Q: What does B3LYP-D4/C-PCM give for the second transition state in the aqueous cleavage of the Si-F bond of Si(OH)3-F by OH⁻ (6 further explicit waters, etchant at 1 mol/L, associative path; at this point: Si-F breaks)?
A: The Si-F distance (bond to the leaving group) is 2.300 Å and the magnitude of the imaginary frequency is 187 cm-1.

Q: What does B3LYP-D4/C-PCM give for the intermediate in the aqueous cleavage of the Si-F bond of Si(OH)3-F by acid hydrolysis with H3O⁺ (4 further explicit waters, etchant at 1 mol/L, associative path; at this point: adduct)?
A: The Si-F distance (bond to the leaving group) is 1.699 Å.

Q: What does ωB97X-D3(BJ) give for the transition state of the gas-phase ligand exchange SiH2F2 + SiH4 → SiH3F + SiH3F (singlet path)?
A: The Si-F distance (forming bond) is 1.90 Å and the Si-F Mayer bond order (forming bond) is 0.49.